DFT results

| compound | symmetry | method | G [GPa] | Young's modulus [GPa] | ν | density ρ [g/cc] | modulus of hydrostatic compression [GPa] | universal anisotropy index A^U |
|---|---|---|---|---|---|---|---|---|
| CoFe2V3(PO4)6 | P1 | r2SCAN+U | 43.3 | 118 | 0.36 | 3.44 | 137 | 1.1 |